DFT results

- aluminum nitride, Sc$_{\mathrm{Al}}$–H$_{\mathrm{i}}$ pair, net spin 0 μB at charge +1 and 1 μB at charge 0, in a metastable form at charge +1: HISS + one-dimensional multiphonon theory with HSE06 coupling (remark: one charge is never the lowest (negative U); the carrier moves to other atoms on the way, and a lower barrier may exist; one vibration describes it poorly; other routes probably dominate; such values missed their lab check badly, and real capture can be far faster) direct nonradiative multiphonon electron capture cross section at T = 300 K, initial charge state +1 4.3e-19 cm²
- a-In–Ga–Zn–O with cation ratio In:Ga:Zn = 1:1:2, Zn atom (bonded to 4 O; 3.07 Å from the defect) at an O vacancy with one H 2.2 Å away (charge -1; as H on metal; the missing O was bonded to 2 Ga and 1 Zn; the metals nearest to the vacant site are Ga at 1.6 Å, Zn at 1.7 Å, Ga at 2.7 Å, Zn at 3.1 Å and Zn at 3.2 Å): r2SCAN meta-GGA (remark: not checked against measurements; a learned potential made the glass; metals trap two of the electrons, and in HSE06 such forms are almost never as stable as charge +1; includes a lasting rearrangement of the glass; without the cell's charged background, about 0.2 eV higher per unit of positive charge; with the core hole its sign may differ) initial-state Zn 1s core-level binding energy shift relative to the Zn average in the defect-free film -0.36 eV, initial-state contribution to the Zn 1s binding energy shift, referenced to the same atom with no defect present -0.25 eV
- hydroxylated α-Al2O3(0001), with 15.3 bridging OH per nm², reaction O-AlMe(OiPr)* + O → O-Al(OiPr)(CH2)* + OH (hydrogen abstraction by a radical; following O-H* + AlMe2(OiPr) → O-AlMe(OiPr)* + CH4; the grafted Al is bonded to one O and one OH of the surface), 1.37 nm² cell: RPBE//r2SCAN+rVV10 (remark: not checked against measurements) energy of the separated products relative to the separated reactants -0.19 eV
- 1.4×10²¹ cm⁻³ C-doped GaAlAs$_2$ (P-4m2 host, Al-site dopant fraction 12.5%), ordered alloy, periodic array of neutral dopants, at the undoped r2SCAN lattice, no spin-orbit coupling: r2SCAN meta-GGA (remark: not checked against measurements) Γ-valley offset from the conduction band edge in the undoped material 0.074 eV, energy of the conduction valley at 0.94 of the way from Γ to M relative to the band edge in the undoped host 0.303 eV, doped-minus-undoped energy of the conduction valley at 0.94 of the way from Γ to M relative to the conduction band edge 0.048 eV
- diffusion of the O vacancy along the Σ5 (310)[001] symmetric tilt grain boundary in rock-salt MgO, charge 0: r2SCAN meta-GGA (remark: this method missed its lab check; not relaxed in its magnetic state) segregation energy of the defect from the MgO lattice interior (negative = trapped at the boundary) -0.67 eV
- hydroxylated monoclinic HfO2(-111), with 2.3 terminal OH and 2.3 bridging OH per nm², C atom (in C5O5W; bonded to O and W; C-O 1.14 Å, C-W 2.07 Å; one of 4 alike) of the adsorbed product of the step W(CO)6 → W(CO)5* + CO, coverage 0.76 per nm²: PBEsol ΔSCF on r2SCAN+rVV10 geometries (remark: its lab check passed, but had no case like this; the product may have lower forms) C 1s core ionization energy (relative to the vacuum level of the surface with no adsorbate, calibrated using one experimental peak) 292.04 eV
- gallium nitride, point defect Hg$_{\mathrm{Ga}}$, charge +1, spin 1, about Cs symmetry, nucleus: N with 3 Ga at 1.91 to 1.95 Å and 1 Hg at 2.12 Å, 3.57 Å from the atom with the most spin, mean of 2 alike: r2SCAN on HSE06 geometries (remark: in a test radical the isotropic part was over 25% off the all-electron value) a$_{iso}$(¹⁴N) 3.79 MHz, nitrogen-14 anisotropic hyperfine parameter (A∥ − a)/2 2.74 MHz
- reaction Ni(acac)2* → Ni(CH3C(O)CHC(CH2)O)(acac)* + H* on Ni/Si-terminated NiSi(111) precovered with 2.6 N(CH3)2 per nm², 1.54 nm² cell, acac: acetylacetonate: r2SCAN+rVV10//rev-vdW-DF2 (remark: the same calculation in rev-vdW-DF2 missed its lab check on clean surfaces' barriers; the layer rearranges into a higher form than its reference, and a lower one may exist; an adsorbed state may be short-lived; a lower path, on which other bonds change too, may exist; only an estimate, as no saddle converged) activation barrier relative to the adsorbed reactant 1.33 eV